Computed values

| formula | symmetry | case | functional | calculated band gap [eV] |
|---|---|---|---|---|
| tetragonal Al2 As1 Ga1 P2 | I4̄m2, No. 119 | +4.5% uniaxial strain along [110] | LDA | 1.28 |